Al3NbMo4 in P4/mmm, tetragonal, -1.5% biaxial strain in the (100) plane, other dimensions held by PET-OMat-S (machine-learned potential) → energy relative to the unstrained structure 9.928 meV atom⁻¹, mean in-plane stress (negative in compression) -6.877 GPa
C14H12N2O4 in P-1, triclinic, +1.6% biaxial strain in the (001) plane, other dimensions held by r2SCAN+D3(BJ) → energy relative to the unstrained structure 0.772 meV atom⁻¹, mean in-plane stress (negative in compression) 0.852 GPa